| compound | system | functional | remark | result |
|---|---|---|---|---|
| amorphous In-Ga-Zn oxide (In:Ga:Zn = 1:3:2) | Ga atom (bonded to 4 O; 3.43 Å from the defect) at an O vacancy (charge +2; the missing O was bonded to 1 In, 1 Ga and 1 Zn; nearest metals Zn at 2.4 Å, In at 2.9 Å, Ga at 3.2 Å, Ga at 3.3 Å and Ga at 3.4 Å) | DFT (r2SCAN) | such values missed their lab check; a learned potential made the glass | gallium-71 quadrupolar coupling C_Q -13.5 MHz; asymmetry η_Q of the quadrupole coupling tensor 0.30 |
| a-InGaZnO4 (low density, 5.24 g/cc) | Ga atom (bonded to 4 O; 3.69 Å from the defect) at an O vacancy holding two H (charge +2; as one H on metal and a hydroxyl; the missing O was bonded to 2 Ga and 2 Zn; nearest metals Ga at 1.8 Å, Ga at 1.9 Å, Zn at 2.6 Å, Zn at 3.4 Å and Zn at 3.6 Å) | DFT (r2SCAN) | such values missed their lab check; a learned potential made the glass; includes a lasting rearrangement of the glass | gallium-71 quadrupolar coupling C_Q -7.3 MHz; asymmetry η_Q of the quadrupole coupling tensor 0.64 |
| amorphous In-Ga oxide (In:Ga = 1:2) | Ga atom (bonded to 4 O at 1.81 to 1.89 Å), defect-free, quenched sample 1 | r²SCAN with semicore states | such values missed their lab check; a learned potential made the glass | gallium-71 quadrupolar coupling C_Q -16.7 MHz |
| amorphous-phase Ga2O3 | Ga atom (bonded to 4 O at 1.80 to 1.85 Å) (the higher in coupling of 2 such), defect-free quenched configuration #4 | HSE06 on r²SCAN geometries | such values missed their lab check; a learned potential made the glass | gallium-71 quadrupolar coupling C_Q 10.3 MHz |
| amorphous gallium zinc oxide with an atomic Ga:Zn ratio of 2:1 | Ga atom (bonded to 4 O; 3.02 Å from the defect) at an O vacancy (charge +2; the missing O was bonded to 2 Ga and 1 Zn; nearest metals Zn at 2.6 Å, Ga at 2.9 Å, Ga at 3.0 Å, Ga at 3.1 Å and Ga at 3.2 Å) | HSE06 on r²SCAN geometries | such values missed their lab check; a learned potential made the glass | gallium-71 quadrupolar coupling C_Q 23.4 MHz |
| amorphous indium gallium zinc oxide with an atomic ratio of In:Ga:Zn = 1:2:1 | Ga atom (bonded to 4 O; 3.92 Å from the defect) at interstitial H (charge -1; as a hydroxyl; nearest metals Ga at 2.3 Å, In at 2.4 Å, Ga at 2.6 Å, Zn at 2.6 Å and In at 2.6 Å) | LAK on r²SCAN geometries | such values missed their lab check; a learned potential made the glass; metals trap two of the electrons, and in HSE06 such forms are almost never as stable as charge +1; includes a lasting rearrangement of the glass | gallium-71 quadrupolar coupling C_Q -19.4 MHz |
| amorphous indium gallium oxide with an atomic In:Ga ratio of 3:1 | Ga atom (with a share of the trapped electrons; neighbours O at 1.88, 1.90 and 1.93 Å; nearest metal In at 2.69 Å; 1.7 Å from the defect) at an O vacancy holding one H (charge -1; as H on metal; the missing O was bonded to 1 In and 2 Ga; nearest metals Ga at 1.7 Å, Ga at 1.9 Å, In at 2.0 Å, In at 3.2 Å and Ga at 3.2 Å) | LAK on r²SCAN geometries | such values missed their lab check; a learned potential made the glass; it may ionize in a larger cell; metals trap two of the electrons, and in HSE06 such forms are almost never as stable as charge +1 | gallium-71 quadrupolar coupling C_Q -23.3 MHz; asymmetry η_Q of the quadrupole coupling tensor 0.41 |
| amorphous indium gallium zinc oxide with an atomic ratio of In:Ga:Zn = 1:3:6 | Ga atom (bonded to 4 O at 1.79 to 1.89 Å), defect-free quenched configuration #1 | HSE06 on r²SCAN geometries | such values missed their lab check; a learned potential made the glass | gallium-71 quadrupolar coupling C_Q 16.9 MHz |
| amorphous gallium zinc oxide with an atomic Ga:Zn ratio of 1:2 | Ga atom (neighbours O at 1.92, 1.93, 1.96 and 1.99 Å; H at 1.62 Å; nearest metal Zn at 2.97 Å; 1.62 Å from the defect) at an O vacancy holding two H (charge 0; as two H on metals; the missing O was bonded to 1 Ga and 3 Zn; nearest metals Zn at 1.6 Å, Ga at 1.9 Å, Zn at 1.9 Å, Zn at 3.0 Å and Zn at 3.2 Å) | DFT (r2SCAN) | such values missed their lab check; a learned potential made the glass; the sign means little, as η is near 1 | gallium-71 quadrupolar coupling C_Q 16.6 MHz; asymmetry η_Q of the quadrupole coupling tensor 0.93 |
| amorphous indium gallium oxide with an atomic In:Ga ratio of 1:1 | Ga atom (bonded to 5 O; 3.48 Å from the defect) at an O vacancy holding one H (charge +1; as H on metal; the missing O was bonded to 2 In and 2 Ga; nearest metals In at 2.2 Å, Ga at 2.4 Å, Ga at 2.4 Å, In at 2.8 Å and Ga at 3.4 Å) | HSE06 on r²SCAN geometries | such values missed their lab check; a learned potential made the glass | gallium-71 quadrupolar coupling C_Q 29.0 MHz |
| amorphous indium gallium zinc oxide with an atomic ratio of In:Ga:Zn = 2:1:1 | Ga atom (bonded to 4 O; 2.59 Å from the defect) at interstitial H (charge +1; as a hydroxyl; nearest metals In at 2.6 Å, Ga at 2.6 Å, In at 2.6 Å, Ga at 2.6 Å and In at 2.9 Å) | LAK on r²SCAN geometries | such values missed their lab check; a learned potential made the glass; includes a lasting rearrangement of the glass | gallium-71 quadrupolar coupling C_Q -14.4 MHz |
| amorphous indium gallium zinc oxide with an atomic ratio of In:Ga:Zn = 4:2:3 | Ga atom (bonded to 4 O; 3.26 Å from the defect) at an O vacancy (charge 0; the missing O was bonded to 2 In and 1 Ga; nearest metals Ga at 1.6 Å, In at 1.8 Å, In at 1.9 Å, In at 3.1 Å and Ga at 3.3 Å) | LAK on r²SCAN geometries | such values missed their lab check; a learned potential made the glass | gallium-71 quadrupolar coupling C_Q -15.4 MHz |
| amorphous In-Ga oxide (In:Ga = 2:1) | Ga atom (bonded to 4 O; 3.60 Å from the defect) at an O vacancy holding two H (charge +2; as one H on metal and a hydroxyl; the missing O was bonded to 3 In and 1 Ga; nearest metals In at 2.1 Å, Ga at 2.1 Å, In at 2.4 Å, In at 2.6 Å and In at 3.3 Å) | DFT (r2SCAN) | such values missed their lab check; a learned potential made the glass | gallium-71 quadrupolar coupling C_Q 19.6 MHz; asymmetry η_Q of the quadrupole coupling tensor 0.23 |
| amorphous In-Ga-Zn oxide (In:Ga:Zn = 3:1:2) | Ga atom (bonded to 5 O at 1.86 to 2.05 Å), defect-free, quenched sample 5 | HSE06 on r²SCAN geometries | such values missed their lab check; a learned potential made the glass | gallium-71 quadrupolar coupling C_Q -19.2 MHz |
| amorphous indium gallium zinc oxide with an atomic ratio of In:Ga:Zn = 1:4:1 | Ga atom (bonded to 4 O at 1.81 to 1.89 Å), defect-free quenched configuration #1 | r²SCAN with semicore states | such values missed their lab check; a learned potential made the glass; the sign means little, as η is near 1 | gallium-71 quadrupolar coupling C_Q -16.8 MHz |
| amorphous indium gallium zinc oxide with an atomic ratio of In:Ga:Zn = 2:1:3 | Ga atom (bonded to 4 O; to 5 O without the defect; 3.24 Å from the defect) at an O vacancy (charge +2; the missing O was bonded to 1 In, 1 Ga and 2 Zn; nearest metals Zn at 1.8 Å, In at 2.1 Å, Zn at 2.5 Å, Ga at 2.7 Å and Zn at 3.1 Å) | LAK on r²SCAN geometries | such values missed their lab check; a learned potential made the glass; includes a lasting rearrangement of the glass | gallium-71 quadrupolar coupling C_Q 19.8 MHz |